spinel MgRh2O4; GW (G0W0@r²SCAN); calculated direct band gap: 2.86 eV; quasiparticle renormalization factor Z at the VBM: 0.73; quasiparticle weight at the conduction band minimum: 0.76; calculated band gap including spin-orbit coupling: 2.86 eV; calculated direct gap Eg,dir with spin-orbit coupling included: 2.86 eV
GaSbS3 (space group P21/c, no. 14); r²SCAN+rVV10; ΔE_hull: 79 meV/atom; cohesive energy of the solid: 3.50 eV/atom; ρ: 3.94 g/cm^3; SOC-corrected formation energy: -0.484 eV/atom
BaHg2F8 (space group C2, no. 5); r2SCAN; average volume per atom: 15.3 A^3/atom
AgGe2AsS6 (space group C2/c, no. 15); r2SCAN; mean net atomic charge of Ag from Bader analysis: 0.48 e; mean net atomic charge of Ge from Bader analysis: 1.38 e; mean net atomic charge of As from Bader analysis: 0.93 e; mean net atomic charge of S from Bader analysis: -0.70 e
CsPuTeO6 (space group Imma); r2SCAN; effective mass of electrons: 3.10 mₑ
AgCr(PO4)2 (space group P-1, no. 2); r²SCAN+U; bulk modulus B0: 64 GPa
MgPd2Bi (space group P4/mmm); r2SCAN; E_form: -0.43 eV/atom
SrLaTcN4 (space group P21/m, no. 11); r2SCAN; nitrogen 2p occupation number per atom: 4.0; band center ε_2p − E_VBM of occupied N states: -1.88 eV